[ωB97M-V//ωB97X-D3(BJ)] gas-phase dissociative ionization e⁻ + CoCp(PH3) → Co(PH3) + Cp⁺ + 2 e⁻ (remark: not checked against measurements; a ground state's spin is unsure): thermodynamic threshold energy at 0 K = 12.27 eV
[r2SCAN meta-GGA] amorphous InGaO_x (In/Ga = 1/5), Ga atom (bonded to 4 O; 3.40 Å from the defect) at interstitial H (charge +1; as a hydroxyl; nearest metals Ga at 2.4 Å, Ga at 2.5 Å, In at 2.5 Å, Ga at 2.8 Å and Ga at 2.9 Å) (remark: not checked against measurements; a learned potential made the glass; without the cell's charged background, about 0.2 eV higher per unit of positive charge; with the core hole its sign may differ): Ga 1s BE shift (initial state only) vs. mean Ga BE of the defect-free film = 0.40 eV, initial-state Ga 1s core-level binding energy shift relative to the same atom in the defect-free structure = 0.18 eV
[PBEsol on HSE06 geometries] 4H-SiC in P63mc, F on C's site next to a vacancy of C, 4H polytype, charge +2, spin 1/2, on the quasi-cubic site of C and the quasi-cubic site of C, about C1 symmetry, nucleus: Si with 4 C at 1.88 to 1.89 Å, 6.26 Å from the atom with the most spin (remark: the isotropic part lacks core polarization): ²⁹Si Fermi contact term = -14.9 MHz, ²⁹Si dipolar hyperfine coupling T (A∥ = a_iso + 2T) = -2.24 MHz
[r2SCAN-D4//ωB97X-D3(BJ)] dissociative (e,2e) reaction of gas-phase InI yielding In⁺ and atomic I (remark: not checked against measurements): thermodynamic threshold energy at 0 K = 9.17 eV
[LAK on r2SCAN geometries] amorphous InGaZnO4 cooled from the melt at 270 K/ps, O atom (neighbours Zn at 1.90 Å (which has 3 O), Zn at 2.03 Å (4 O), In at 2.15 Å (3 O), Zn at 2.19 Å (5 O); 2.53 Å from the defect) at an O vacancy (charge +1; the missing O was bonded to 1 In and 3 Zn; nearest metals In at 1.6 Å, Zn at 1.9 Å, Zn at 2.3 Å, Zn at 2.4 Å and Ga at 3.6 Å) (remark: a learned potential made the glass; this form is never the stable one in HSE06): atomic s spin population ρ_s in the PAW sphere = 0.005 electrons, p spin population ρ_p inside the atom's PAW sphere = 0.082 electrons
[r2SCAN meta-GGA] one added water molecule (whole or as two hydroxyls) in amorphous In-Zn oxide (In:Zn = 2:1), at a site beside a void where it rests at charge 0 as two hydroxyls, with O bonded to Zn at 1.94 Å, In at 2.24 Å, and O bonded to Zn at 2.10 Å, In at 2.21 Å, In at 2.25 Å, Fermi level at the conduction band minimum, against water vapour (remark: a learned potential made the glass; not checked against measurements, and a related check on crystals missed; without dispersion; one site in one model): energy required to form the defect in charge state 0 = -2.34 eV
[rev-vdW-DF2 on r2SCAN+rVV10 geometries] a-SiCN:H with 39 at.% H (modeled as Si36N22C28H54), reaction Si-H + HCl → Si-Cl + H2 of one molecule with one Si-H bond, at one 1.49 Å bond picked for a low transition state, with the attacked Si bonded to 1 H, 1 N and 2 C, and the leaving H to 1 Si (remark: the same calculation in r2SCAN+rVV10 missed its lab check on reaction energies; the glass is a bond-switching model): E_products − E_reactants (free molecule and empty glass as reactants, byproduct removed to the gas phase) = -1.11 eV
[RPBE//rev-vdW-DF2] adlayer of NiCp on Ni/Si-terminated NiSi(111), 1.54 nm² cell (remark: not checked against measurements): mean formation energy per adsorbate at 0.6 per nm², against Ni(s), CH4(g) and H2(g) = 5.35 eV, mean formation energy per adsorbate at 1.3 per nm², against Ni(s), CH4(g) and H2(g) = 5.40 eV, mean formation energy per adsorbate at 1.9 per nm², against Ni(s), CH4(g) and H2(g) = 5.48 eV, mean formation energy per adsorbate at 2.6 per nm², against Ni(s), CH4(g) and H2(g) = 5.53 eV, mean formation energy per adsorbate at 3.2 per nm², against Ni(s), CH4(g) and H2(g) = 5.96 eV, mean formation energy per adsorbate at 3.9 per nm², against Ni(s), CH4(g) and H2(g) = 6.30 eV
[RPBE-D3//r2SCAN+rVV10] H2O2 adsorbed on hydroxylated hexagonal La2O3(0001), with 10.0 OH per nm², coverage 0.83 per nm², intact (remark: not checked against measurements; one of several forms of this termination; the surface is metastable, as it has a lower form): adsorbate binding energy E_b (more negative = stronger binding) = -0.91 eV
[GGA-PBEsol] wurtzite AlN with 8.33% Zn and 8.33% Zr on the cation sublattice, (0001) film at 0% biaxial strain, one quasi-random Al40Zn4Zr4N48 cell, single domain (remark: not checked against measurements): piezoelectric tensor component e33 = 1.87 C/m2, piezoelectric tensor component e31 = -0.70 C/m2, piezoelectric tensor component e15 = -0.35 C/m2, effective e31 of a clamped film = -1.42 C/m2
[r2SCAN+rVV10] ZrO2 in the polar orthorhombic Pca2_1 structure with La replacing 12.5% and Si replacing 6.25% of the cations, charge-balanced by vacancies on 3.12% of the O sites, stress-free, one quasi-random Zr26La4Si2O62 cell, single domain, axis 1 the long one and 3 along the polarization as counted from fluorite (remark: not checked against measurements; the polar phase is strongly distorted): piezoelectric charge coefficient (d31) = -6.3 pm/V, piezoelectric charge coefficient (d32) = 0.0 pm/V, piezoelectric charge coefficient (d15) = -1.2 pm/V, piezoelectric charge coefficient (d24) = 7.3 pm/V
[r2SCAN meta-GGA] amorphous InZnO_x (In/Zn = 5/1), In atom (bonded to 6 O; 3.93 Å from the defect) at interstitial H (charge +1; as a hydroxyl; nearest metals In at 2.6 Å, In at 2.7 Å, In at 2.7 Å, In at 2.8 Å and In at 3.0 Å) (remark: such values missed their lab check, which had only other elements; a learned potential made the glass): nuclear quadrupole interaction constant C_Q(¹¹⁵In) = 225 MHz, quadrupolar asymmetry = 0.36